## BaAuSi (barium gold silicide) (space group P-6m2, no. 187)
r2SCAN results
main component V_zz of the EFG tensor at Ba: -11.8 ×10²¹ V/m²
quadrupole asymmetry parameter for barium: 0.00
Ba quadrupolar coupling magnitude: 67.3 MHz
position of the highest-frequency peak in the barium NQR spectrum: 33.6 MHz
main component V_zz of the EFG tensor at Si: -2.07 ×10²¹ V/m²
quadrupole asymmetry parameter for silicon: 0.00

## Ba2Sb4SiS10 (space group P4_2/mbc, no. 135)
r2SCAN+rVV10 results
main component V_zz of the EFG tensor at Ba: -3.10 ×10²¹ V/m²
quadrupole asymmetry parameter for barium: 0.52
Ba quadrupolar coupling magnitude: 17.7 MHz
position of the highest-frequency peak in the barium NQR spectrum: 9.23 MHz
main component V_zz of the EFG tensor at Si: -0.74 ×10²¹ V/m²
quadrupole asymmetry parameter for silicon: 0.00

## intermetallic Ca6RhCu2 (space group P2_1/c, no. 14)
r2SCAN results
main component V_zz of the EFG tensor at Rh: 2.22 ×10²¹ V/m²
quadrupole asymmetry parameter for rhodium: 0.20
main component V_zz of the EFG tensor at Cu: 1.58 ×10²¹ V/m²
quadrupole asymmetry parameter for copper: 0.92
Cu quadrupolar coupling magnitude: 8.41 MHz
position of the highest-frequency peak in the copper NQR spectrum: 4.76 MHz

## rhodochrosite (MnCO3) (space group R-3c, no. 167)
r2SCAN+U results
main component V_zz of the EFG tensor at O: 12.2 ×10²¹ V/m²
quadrupole asymmetry parameter for oxygen: 0.95
O quadrupolar coupling magnitude: 7.55 MHz
position of the highest-frequency peak in the oxygen NQR spectrum: 2.01 MHz

## Ga2ZrI4Br2 (space group C2/m, no. 12)
r2SCAN+rVV10 results
main component V_zz of the EFG tensor at Ga: 2.82 ×10²¹ V/m²
quadrupole asymmetry parameter for gallium: 0.40
Ga quadrupolar coupling magnitude: 11.7 MHz
position of the highest-frequency peak in the gallium NQR spectrum: 5.99 MHz
main component V_zz of the EFG tensor at Zr: -4.42 ×10²¹ V/m²
quadrupole asymmetry parameter for zirconium: 0.18

## RbBaAsS4 (space group P2_1/m, no. 11)
r2SCAN+rVV10 results
main component V_zz of the EFG tensor at Rb: -2.63 ×10²¹ V/m²
quadrupole asymmetry parameter for rubidium: 0.56
Rb quadrupolar coupling magnitude: 8.49 MHz
position of the highest-frequency peak in the rubidium NQR spectrum: 4.46 MHz
main component V_zz of the EFG tensor at Ba: -7.53 ×10²¹ V/m²
quadrupole asymmetry parameter for barium: 0.02

## Na2ZnRhF7 (sodium zinc rhodium fluoride) (space group Imma, no. 74)
r2SCAN results
main component V_zz of the EFG tensor at Zn: -3.80 ×10²¹ V/m²
quadrupole asymmetry parameter for zinc: 0.19
Zn quadrupolar coupling magnitude: 11.2 MHz
position of the highest-frequency peak in the zinc NQR spectrum: 3.34 MHz
main component V_zz of the EFG tensor at Rh: -4.75 ×10²¹ V/m²
quadrupole asymmetry parameter for rhodium: 0.25

## YSc5Ga6 (space group Immm)
r2SCAN results
main component V_zz of the EFG tensor at Y: 0.81 ×10²¹ V/m²
quadrupole asymmetry parameter for yttrium: 0.76

## Au6Zn2Ga (space group C2/m)
r2SCAN results
main component V_zz of the EFG tensor at Zn: 2.04 ×10²¹ V/m²
quadrupole asymmetry parameter for zinc: 0.34
Zn quadrupolar coupling magnitude: 6.01 MHz
position of the highest-frequency peak in the zinc NQR spectrum: 1.76 MHz
main component V_zz of the EFG tensor at Ga: 7.89 ×10²¹ V/m²
quadrupole asymmetry parameter for gallium: 0.34

## intermetallic AuBi2 (space group P-3m1, no. 164)
r2SCAN+rVV10 results
main component V_zz of the EFG tensor at Bi: 6.68 ×10²¹ V/m²
quadrupole asymmetry parameter for bismuth: 0.00
Bi quadrupolar coupling magnitude: 68.2 MHz
position of the highest-frequency peak in the bismuth NQR spectrum: 11.4 MHz

## intermetallic SrLaRh2Ga4 (space group Amm2, no. 38)
r2SCAN results
main component V_zz of the EFG tensor at Sr: -6.50 ×10²¹ V/m²
quadrupole asymmetry parameter for strontium: 1
Sr quadrupolar coupling magnitude: 47.9 MHz
position of the highest-frequency peak in the strontium NQR spectrum: 7.30 MHz
main component V_zz of the EFG tensor at La: 9.39 ×10²¹ V/m²
quadrupole asymmetry parameter for lanthanum: 0.46

## potarite (PdHg) (space group P4/mmm, no. 123)
r2SCAN results
main component V_zz of the EFG tensor at Pd: 3.05 ×10²¹ V/m²
quadrupole asymmetry parameter for palladium: 0.00
Pd quadrupolar coupling magnitude: 48.7 MHz
position of the highest-frequency peak in the palladium NQR spectrum: 14.6 MHz